Computed values

According to optB88-vdW//rev-vdW-DF2, BH₃* + Cl* → BH₂* + HCl* on Ru(0001) (remark: not checked against measurements) has an energy of reaction with all species adsorbed separately of 2.03 eV.
At the HSE06 on r²SCAN geometries level, an O atom (bonded to 1 In and 2 Ga; 3.10 Å from the defect) at an O vacancy holding one H (charge -1; as H on metal; the missing O was bonded to 1 In and 2 Ga; nearest metals Ga at 1.9 Å, In at 2.0 Å, Ga at 2.4 Å, Ga at 3.4 Å and Ga at 3.6 Å) in amorphous In-Ga-O with In:Ga = 1:5 (remark: such values missed their lab check; a learned potential made the glass; metals trap two of the electrons, and in HSE06 such forms are almost never as stable as charge +1) shows a ¹⁷O QCC (C_Q) of 5.08 MHz.
At the a collision-limit estimate on ωB97M-V//PBE0-D3(BJ) level, the gas-phase reaction Zr(SiH3)(NMe2)3 → Zr(SiH3)(NMe2)2 + NMe2 (remark: not checked against measurements) shows a log10(k∞,max/s⁻¹) at 200 °C of -22.5, a log10(k∞,max/s⁻¹) at 300 °C of -15.0 and a log10(k∞,max/s⁻¹) at 400 °C of -9.7.
At the r²SCAN with HSE06 band edges level, N in an interstitial position in rutile (titanium dioxide) (using elemental reference phases for the atomic chemical potentials) (remark: a lower state may be missing; not checked against measurements) shows a midgap formation energy of 3.79 eV and a most stable charge state with the Fermi level at midgap of 3 e.
At the B2GP-PLYP-D3(BJ)//ωB97X-D3(BJ) level, the gas-phase dissociative ionization e⁻ + SiMe3(Me-amd) → SiMe3⁺ + Me-amd + 2 e⁻ (Me-amd: N,N'-dimethylacetamidinato) (remark: not checked against measurements) shows a thermochemical threshold at 0 K of 10.35 eV.
At the HSE06 on r²SCAN geometries level, an O atom (neighbours Ga at 1.84 Å (which has 4 O), In at 2.10 Å (4 O), In at 2.20 Å (5 O); 2.59 Å from the defect) at an O vacancy holding one H (charge -1; as H on metal; the missing O was bonded to 2 In and 2 Zn; nearest metals Zn at 1.5 Å, Zn at 2.1 Å, In at 2.5 Å, In at 2.5 Å and In at 2.9 Å) in amorphous In-Ga-Zn oxide (In:Ga:Zn = 2:1:1) (remark: such values missed their lab check; a learned potential made the glass; it may ionize in a larger cell; metals trap two of the electrons, and in HSE06 such forms are almost never as stable as charge +1; includes a lasting rearrangement of the glass) shows a ¹⁷O QCC (C_Q) of 6.36 MHz and a ηQ of 0.23.
At the ωB97X-D3(BJ) level, the product adduct of HF and Si(NH₂)(OSiH₃)₃ resulting from the gas-phase reaction between NH₃ and SiF(OSiH₃)₃ (singlet; second reactant: a molecular model of a fluoride; surface modeled: silica) shows a separation of the silicon and nitrogen atoms between which the reaction forms a bond of 1.74 angstrom and a Mayer bond index of the Si-N bond that the reaction creates of 1.14.
According to HISS, a regular Si-N bond near the interface of nitrided SiO2 on 4H-SiC(11-20) (0.8 Å into the 4H-SiC from interface 1, total charge 0, reaction: Si-N + H2 → Si-H + H-N) (remark: one path at one site in one model; not checked against measurements) has a forward energy barrier of 2.14 eV, a reverse energy barrier of 1.17 eV and a ΔE_rxn of 0.97 eV.
According to scalar-relativistic Hartree-Fock, the Sc + Kr system (two neutral atoms in free space) (lowest potential curve found, separated-atom asymptote set to zero) (remark: not checked against measurements) has an interatomic potential at 0.25 Å of 8179.3 eV, an interatomic potential at 0.3 Å of 5353.4 eV, an interatomic potential at 0.35 Å of 3720.9 eV, an interatomic potential at 0.4 Å of 2621.0 eV, an interatomic potential at 0.45 Å of 1843.5 eV and an interatomic potential at 0.5 Å of 1337.4 eV.
At the DD-r²SCAN level, an O vacancy in polar orthorhombic hafnium oxide (Pca2₁, #29) (at the O site with 4 Hf neighbors (average distance 2.18 Å), spin moment 1 μB in the -1 charge state and 0 μB in the -2 charge state) (remark: such values missed their lab check) shows a ΔE_rel at q = -1, initial geometry q = -2 of 0.82 eV, a Huang-Rhys parameter for charge state -1, from the relaxed geometry of charge state -2 of 24, an effective phonon frequency ħΩ for charge state -1 in the -1/-2 configuration coordinate diagram of 26 meV, a ΔE_rel at q = -2, initial geometry q = -1 of 0.75 eV, a Huang-Rhys parameter for charge state -2, from the relaxed geometry of charge state -1 of 21 and an effective phonon frequency ħΩ for charge state -2 in the -1/-2 configuration coordinate diagram of 26 meV.
According to LAK + Boltzmann transport, Al-terminated CsCl-type RuAl(100) roughened by 0.5 monolayer of its own atoms on random lattice sites (average of 2 samples, 142 Å² surface supercell) (remark: the same calculation in r2SCAN missed its lab check on pure metals; a wider cell would probably scatter more) has a surface diffuseness 1 − p (0 = fully specular) of 0.442 and a dρ/d(1/t) per surface in the thick-film limit of 3.63 μΩ cm nm.
According to DFT-HSE06, Sb_B–V_N complex in free-standing monolayer h-BN (remark: such sites, shapes and spins missed their lab check) has a spin magnetic moment per supercell, charge state +1 of 0.0 μB, a d_min(Sb–N) in charge state +1 of 2.00 angstrom, a Sb Bader charge, charge state +1 of 1.33 e, a spin magnetic moment per supercell, charge state 0 of 1 μB, a d_min(Sb–N) in charge state 0 of 2.09 angstrom and a Sb Bader charge, charge state 0 of 1.07 e.